DFT results

formula; space group; case; functional; result
KBa2BiO5; No. 71; -; PBEsol; atomic volume 18.5 Å³/atom
CaHOF(1 0 0) slab; No. 31; 10.6 Å thick; HSE06; calculated bandgap energy 5.79 eV